Calculations on Mn2V2O7 (P21/c) with r2SCAN+U yield an elastic stiffness constant C44 of 27.1 GPa, an elastic stiffness constant C55 of 44.3 GPa, an elastic stiffness constant C66 of 35.6 GPa, an elastic stiffness constant C15 of 12.7 GPa, an elastic stiffness constant C25 of 9.7 GPa and an elastic stiffness constant C35 of 21.2 GPa.